DFT results

Crystal	Space group	System	Theory	Remark	Enthalpy of formation [eV/atom]
magnesium yttrium fluoride (MgY2F8)	#12	-	r²SCAN	-	-4.27
Li2SrAsH	#63	-	vdW-DF-cx	-	-0.86
Au-Ag-Zn compound Au5AgZn4	#123	-	HSE06	doubtful: it includes the strain energy of another functional's geometry	-0.22
Mn-Pd compound MnPd10	#12	-	PBEsol	-	-0.07
iron germanide (Fe5Ge3)	#229	-	PET-OMat-S (machine-learned potential)	-	-0.03
Co-Cu-Al compound CoCu4Al5	#12	-	LDA	doubtful: it includes the strain energy of another functional's geometry	-0.30
Hf2TiSe6	P-31m	-	PET-OMAD-S (machine-learned potential)	doubtful: it includes the strain energy of another functional's geometry	-1.24
CaYSeS	#160	-	LDA	doubtful: it includes the strain energy of another functional's geometry	-2.14
ScGeBiTe4	#160	ultrathin sheet, 1L	vdW-DF2	doubtful: it includes the strain energy of another functional's geometry	-0.42
Au-Cu-Sn compound Au5CuSn6	#162	-	PBEsol	-	-0.18
Ba-Rh-In compound BaRh2In	#194	-	r²SCAN	-	-0.40
BaCaSnAsP	#36	-	HSE06	-	-0.93
La-Rh-Pd-In compound LaRhPdIn2	#129	-	PBEsol	-	-0.59
tantalum niobium oxide (TaNb7O12)	#146	-	SevenNet-l3i5+D3(BJ) (machine-learned potential)	-	-2.29
strontium lanthanum palladium arsenide (SrLaPd2As2)	#44	-	HSE06	-	-1.32
V-Cr-Ru compound V3CrRu4	#229	-	LDA	doubtful: it includes the strain energy of another functional's geometry	-0.08